Simulation summary

ZnAl2SeTe3 in P1 (-0.75% uniaxial strain along [001]) was studied in GGA-PBEsol, where its E(ε) − E(0) equals 0.275 meV per atom and its uniaxial normal stress (compression negative) equals -0.415 GPa.
tantalum nitride (TaN) in P-62m (+1.6% biaxial strain in the (0001) plane) was studied in PET-OMat-S (machine-learned potential), where its E(ε) − E(0) equals 11.60 meV per atom and its average in-plane stress (tensile positive) equals 9.801 GPa.
Within vdW-DF-C09, barium trisulfide (BaS3) in P-42_1m (+1.5% biaxial strain in the (001) plane) is found to have an E(ε) − E(0) of 2.990 meV per atom and an average in-plane stress (tensile positive) of 1.314 GPa.
Within PET-MAD-S 1.6 (machine-learned potential), vacancy-ordered double perovskite rubidium hexabromostannate (+2.25% biaxial strain in the (001) plane) is found to have an E(ε) − E(0) of 1.151 meV per atom and an average in-plane stress (tensile positive) of 0.257 GPa.
ordered Mg0.5Zn0.5S0.5Se0.5 in P-4m2 (+3% biaxial strain in the (001) plane) was studied in r2SCAN+D4, where its E(ε) − E(0) equals 7.881 meV per atom and its average in-plane stress (tensile positive) equals 1.810 GPa.
ordered In0.25Ga0.5Al0.25Sb0.5As0.5 in Cm (-3% uniaxial strain along [001], other dimensions held) was studied in mBEEF, where its E(ε) − E(0) equals 7.226 meV per atom and its uniaxial normal stress (compression negative) equals -3.247 GPa.
Within r²SCAN, Cd2SrRb2S4 in C2/m (+2% biaxial strain in the (001) plane) is found to have an E(ε) − E(0) of 4.597 meV per atom and an average in-plane stress (tensile positive) of 1.233 GPa.
Within SevenNet-l3i5 (machine-learned potential), In2ScYN4 in I-4m2 (+1.5% biaxial strain in the (001) plane) is found to have an E(ε) − E(0) of 4.462 meV per atom and an average in-plane stress (tensile positive) of 3.539 GPa.
PtLaSbO6 in P312 (+1.6% biaxial strain in the (0001) plane) was studied in GGA-PBEsol, where its E(ε) − E(0) equals 5.303 meV per atom and its average in-plane stress (tensile positive) equals 3.833 GPa.
CuK4CsO2Se in P4/mmm (+1.5% uniaxial strain along [001]) was studied in GGA-PBEsol, where its E(ε) − E(0) equals 1.018 meV per atom and its uniaxial normal stress (compression negative) equals 0.743 GPa.
ordered InP0.5As0.25Sb0.25 in P3m1 (-3% biaxial strain in the (0001) plane, other dimensions held) was studied in r²SCAN, where its E(ε) − E(0) equals 23.76 meV per atom and its average in-plane stress (tensile positive) equals -4.724 GPa.
Within GGA-PBEsol, rock-salt CaSe in Fm-3m (+1.5% uniaxial strain along [111]) is found to have an E(ε) − E(0) of 1.214 meV per atom and a uniaxial normal stress (compression negative) of 1.062 GPa.
Within PET-MAD-S 1.6 (machine-learned potential), Pd5Ti3 in P4/mmm (+0.8% biaxial strain in the (110) plane) is found to have an E(ε) − E(0) of 1.770 meV per atom and an average in-plane stress (tensile positive) of 2.265 GPa.
Heusler FeCo2Si (+2.25% biaxial strain in the (001) plane, other dimensions held) was studied in PET-OMat-S (machine-learned potential), where its E(ε) − E(0) equals 13.27 meV per atom and its average in-plane stress (tensile positive) equals 8.319 GPa.
Ta2Cr2C3 in C2/m (+3% biaxial strain in the (010) plane) was studied in SevenNet-l3i5 (machine-learned potential), where its E(ε) − E(0) equals 22.83 meV per atom and its average in-plane stress (tensile positive) equals 10.94 GPa.
La4Ba2SO7 in R3m (+4.5% biaxial strain in the (0001) plane, other dimensions held) was studied in r²SCAN, where its E(ε) − E(0) equals 46.60 meV per atom and its average in-plane stress (tensile positive) equals 6.874 GPa.
Within GGA-PBEsol, ordered Ga0.5Al0.5P0.5As0.5 in R3m (-1% uniaxial strain along [0001]) is found to have an E(ε) − E(0) of 1.015 meV per atom and a uniaxial normal stress (compression negative) of -1.411 GPa.
Within GGA-PBEsol, barium yttrium oxide (BaY2O4) in Fd-3m (+2.25% biaxial strain in the (110) plane, other dimensions held) is found to have an E(ε) − E(0) of 12.52 meV per atom and an average in-plane stress (tensile positive) of 5.219 GPa.
ordered Ga0.25Al0.75As0.5Sb0.5 in P3m1 (+2.25% shear strain between [0001] and [11-20]) was studied in r2SCAN+rVV10+SOC, where its E(ε) − E(0) equals 1.179 meV per atom and its shear stress component equals 0.650 GPa.
Sn2PtPdS8 in P-1 (+3.6% biaxial strain in the (100) plane) was studied in rVV10, where its E(ε) − E(0) equals 25.63 meV per atom and its average in-plane stress (tensile positive) equals 5.084 GPa.
hexagonal-diamond germanium in P6_3/mmc (+2.4% biaxial strain in the (0001) plane) was studied in r²SCAN (remark: doubtful), where its E(ε) − E(0) equals 12.86 meV per atom.
Within r2SCAN+D3(BJ)+SOC, InScAl3N5 in R3m (-2.4% uniaxial strain along [0001]) is found to have an E(ε) − E(0) of 7.512 meV per atom and a uniaxial normal stress (compression negative) of -8.209 GPa.
ordered ZnYCuAs1.5P0.5 in Cm (-1% biaxial strain in the (001) plane) was studied in r²SCAN, where its E(ε) − E(0) equals 1.519 meV per atom and its average in-plane stress (tensile positive) equals -1.262 GPa.
Within r²SCAN, wurtzite BP in P63mc (+3% uniaxial strain along [11-20], other dimensions held) is found to have an E(ε) − E(0) of 13.03 meV per atom and a uniaxial normal stress (compression negative) of 11.80 GPa.
zinc oxide (ZnO) (+2.4% biaxial strain in the (10-10) plane, other dimensions held) was studied in LDA, where its E(ε) − E(0) equals 13.61 meV per atom and its average in-plane stress (tensile positive) equals 7.565 GPa.
Within r2SCAN+D3(BJ)-ATM, ThHfCl8 in I-4m2 (+1.5% biaxial strain in the (110) plane) is found to have an E(ε) − E(0) of 1.983 meV per atom and an average in-plane stress (tensile positive) of 0.831 GPa.
Within MACE-MPA-0 (machine-learned potential), ordered Cd0.2Mg0.6Zn0.2S0.4Te0.6 in Cm (-2.4% biaxial strain in the (001) plane) is found to have an E(ε) − E(0) of 6.241 meV per atom and an average in-plane stress (tensile positive) of -1.419 GPa.
Au3Ni in P4/mmm (-1.5% biaxial strain in the (001) plane) was studied in MACE-MPA-0 (machine-learned potential), where its E(ε) − E(0) equals 1.314 meV per atom and its average in-plane stress (tensile positive) equals -1.006 GPa.
rock-salt magnesium selenide in Fm-3m (+1.8% shear strain between [110] and [001]) was studied in PET-OMAD-S (machine-learned potential), where its E(ε) − E(0) equals 0.823 meV per atom and its shear stress component equals 0.720 GPa.
NbAsS in Immm (+1.5% uniaxial strain along [001]) was studied in SevenNet-0 (machine-learned potential), where its E(ε) − E(0) equals 1.036 meV per atom and its uniaxial normal stress (compression negative) equals 1.245 GPa.
Within LDA, Na4AuIBrCl in P2/m (-0.8% uniaxial strain along [001]) is found to have an E(ε) − E(0) of 0.119 meV per atom and a uniaxial normal stress (compression negative) of -0.195 GPa.
Within GGA-PBEsol, ordered AlP0.5Sb0.5 in P-4m2 (+2% biaxial strain in the (110) plane) is found to have an E(ε) − E(0) of 5.739 meV per atom and an average in-plane stress (tensile positive) of 1.867 GPa.